Calculated properties

crystal; symmetry; experiment; theory; enthalpy of formation [eV per atom]
α-quartz SiO2; -; formation enthalpy = -911 kJ/mol (α-quartz, 298 K); r2SCAN+U; -3.12
NbCr2C2; P63/mmc; -; DFT-r2SCAN; -0.19